formula; space group; functional; remark; highest-frequency Γ mode without LO–TO splitting [cm^-1]
PbAgO2; C2/m, #12; r2SCAN; without LO-TO splitting; 542
LiGeBr3; Pnma, #62; r²SCAN+rVV10; without LO-TO splitting; 261
KNaTe; Pnma; r²SCAN+rVV10; without LO-TO splitting; 180
NaAlS2O8; P-4, #81; r2SCAN; without LO-TO splitting; 1293